Computed values

PET-MAD-S 1.6 (machine-learned potential) predicts that CsInI2 in R-3m, rhombohedral has a bulk modulus K of 11 GPa.
PBEsol predicts that Ti2ZnGa3 in R-3m, rhombohedral has an elastic stiffness c33 of 258.2 GPa, an elastic stiffness c44 of 89.79 GPa, a free-carrier plasma energy averaged over all directions of 2.372 eV, an unscreened plasma energy in the basal plane of 2.432 eV, an intraband plasma frequency ωp (E ∥ c) of 2.248 eV and a directionally averaged resistivity–mean free path product of 21.93 10⁻¹⁶ Ω m².